DFT results

We ran r²SCAN+rVV10 on rescaled PBEsol geometries on the loosely packed step along the [11-2] direction on the (111) facet of cubic Co (cobalt) [#225] (no reconstruction, monolayer-high, from the (132) vicinal surface with 4.9 Å wide terraces) (remark: this method missed its lab check) and found that its E_step per period along the step is 815 meV and its step formation energy β per unit length is 190.0 meV/Å.